Calculated properties

We ran r2SCAN+rVV10 with HSE06 band edges on a vertical PtTe2/WSSe heterostructure of monolayers and found that its conduction band offset Ec(top layer) − Ec(bottom layer) is -0.579 eV.